Simulation summary

tetragonal intermetallic Ni4Ir [I4/mmm] by r²SCAN => bulk modulus 233 GPa
LiScO2 [R-3m] by r²SCAN => bulk modulus 117 GPa